{"compound": "C₂H₆ adsorbed on CsCl-type RuSi(110) with Ru/Si termination", "method": "RPBE//rev-vdW-DF2", "remark": "the same calculation in rev-vdW-DF2 missed its lab check", "adsorption energy (negative if bound) [eV]": 0.18, "formation energy (against CH4(g) and H2(g)) [eV]": 1.01}
{"compound": "AlMe2Cl adsorbed on bare bixbyite In2O3(111)", "system": "coverage 0.56 per nm², intact", "method": "r2SCAN+rVV10", "remark": "not checked against measurements; counts from the monomer, though the vapour can be largely dimers", "adsorption energy (negative if bound) [eV]": -3.10}
{"compound": "BuSH adsorbed on bare Cu2O(111)", "system": "coverage 0.81 per nm², intact", "method": "r2SCAN+rVV10", "remark": "not checked against measurements", "adsorption energy (negative if bound) [eV]": -1.83}
{"compound": "GeCl₄ adsorbed on Si(100)-(2×1) with one OH and one H per dimer, all OH on the same side of the row", "system": "non-dissociative adsorption, θ = 0.85 nm⁻²", "method": "HSE06-D3//r2SCAN+rVV10", "remark": "not checked against measurements; the clean slab may have lower forms; at best metastable, as a reacted form is lower in r2SCAN+rVV10", "adsorption energy (negative if bound) [eV]": -0.49}
{"compound": "NbF₄ adsorbed on the Si-terminated NbSi₂(10-12) surface", "method": "optB88-vdW//rev-vdW-DF2", "remark": "the same calculation in rev-vdW-DF2 missed its lab check; some starts fell apart, so it may be short-lived", "adsorption energy (negative if bound) [eV]": -2.20, "formation energy (against Nb(s), HF(g) and H2(g)) [eV]": -5.24}
{"compound": "atomic F adsorbed on GaN(0001), with three F for every four top Ga atoms", "system": "surface coverage 0.95 /nm²", "method": "HSE06-D3//r2SCAN+rVV10", "remark": "not checked against measurements; the program warned about an electronic state; a self-trapped state could be lower; the gap nearly closes, so it's sensitive to the cell and method; the slab has an unscreened polarization field; a bond of the surface opens", "adsorption energy (negative if bound) [eV]": -1.77, "adsorption energy (against half a free F2 molecule) [eV]": -1.00}
{"compound": "TiCl4 adsorbed on chlorinated α-Al2O3(0001), with 5.1 terminal Cl and 5.1 bridging OH per nm²", "system": "non-dissociative adsorption, θ = 0.73 nm⁻²", "method": "r2SCAN+rVV10", "remark": "not checked against measurements", "adsorption energy (negative if bound) [eV]": -0.26}
{"compound": "Si2H6 adsorbed on Rh(111) precovered with 4.0 Cl per nm²", "system": "1.01 nm² cell", "method": "rev-vdW-DF2", "remark": "this method missed its lab check on clean surfaces; it may split as it lands", "adsorption energy (negative if bound) [eV]": -0.65}
{"compound": "benzotriazole adsorbed on bare Co(0001)", "system": "coverage 1.19 per nm², intact", "method": "r2SCAN+rVV10", "remark": "this method missed its lab check", "adsorption energy (negative if bound) [eV]": -1.91}
{"compound": "NH₂ on fluorinated monoclinic HfO₂(-111) with 18.3 F/nm²", "system": "non-dissociative adsorption, θ = 0.76 nm⁻²", "method": "rev-vdW-DF2//r2SCAN+rVV10", "remark": "not checked against measurements; the surface is metastable, as it has a lower form; a bond of the surface opens", "adsorption energy (negative if bound) [eV]": -1.04}
{"compound": "trimethylsilyl chloride on clean Ni(111)", "system": "non-dissociative adsorption, θ = 1.20 nm⁻²", "method": "vdW-DF2", "remark": "the same calculation in r2SCAN+rVV10 missed its lab check", "adsorption energy (negative if bound) [eV]": -0.43}
{"compound": "TiCl4 adsorbed on bare In0.5Ga0.5As(110)", "system": "coverage 0.69 per nm², intact", "method": "RPBE-D3//r2SCAN+rVV10", "remark": "the same calculation in r2SCAN+rVV10 missed its lab check; the alloy is an ordered stand-in", "adsorption energy (negative if bound) [eV]": -0.86}